| Crystal | Space group | Theory | Result |
|---|---|---|---|
| Ca2PtIrO6 | C2/m | r2SCAN | minimum iridium–oxygen bond distance d_min 1.96 Å; minimum platinum–oxygen bond distance d_min 2.02 Å; minimum calcium–oxygen bond distance d_min 2.31 Å |
| Mg8IrBi2 | C2/m | r2SCAN | lightness in the CIE L*a*b* color space 80; a* value 2; color parameter b* 0.00; chroma C* 2 |
| Ba2AgAtO6 | R-3 | r2SCAN | E_f -1.5 eV per atom |
| La2Cu2Ga | Cmmm | r2SCAN | 4s-projected electron count per Ga site in the occupied bands 1.2; normalized first moment of the occupied Ga 4s projected density of states about E_F -5.94 eV; 4p-projected electron count per Ga site in the occupied bands 2.1; normalized first moment of the occupied Ga 4p projected density of states about E_F -1.48 eV |